Simulation summary

[r2SCAN+rVV10] MgCp2 adsorbed on bare θ-TaN(0001), ending in Ta, coverage 1.12 per nm², intact (remark: partly dissociated, with a bond stretched by over 18%; the surface is metastable, as it has a lower form; at best metastable, as a reacted form is lower in r2SCAN+rVV10): shortest bond from adsorbate C to surface Ta = 2.08 Å, largest change in Mg-C bond length on adsorption = 2.463 Å, largest change in C-C bond length on adsorption = 0.151 Å, largest change in C-H bond length on adsorption = 0.090 Å